Calculations on Bi2O6W (Aea2) with r2SCAN shifted to the HSE06 gap yield a direct-transition absorption onset at α = 1 × 10⁴ cm⁻¹ of 3.80 eV, a computed offset of the absorption onset above the band gap of 0.48 eV, a direct-transition absorption onset at α = 10 × 10⁴ cm⁻¹ of 4.62 eV, an α at 589 nm (direct transitions only) of 0.00 per μm and a η_max of an ideal 0.5 μm thick solar cell (direct transitions only) of 0.5 %.
Calculations on K3NaO8W2 (C2/c) with r2SCAN shifted to the HSE06 gap yield a direct-transition absorption onset at α = 1 × 10⁴ cm⁻¹ of 6.63 eV, a computed offset of the absorption onset above the band gap of 0.08 eV, a direct-transition absorption onset at α = 10 × 10⁴ cm⁻¹ of 6.73 eV, an α at 589 nm (direct transitions only) of 0.00 per μm and a η_max of an ideal 0.5 μm thick solar cell (direct transitions only) of 0.0 %.